First-principles data

According to HSE06, AlGaPd4S6 (space group P1) (remark: doubtful: it includes the strain energy of another functional's geometry) has an energy of mixing from Pd2GaS3 and Pd2AlS3 in the Cm structure of -0.208 meV/atom.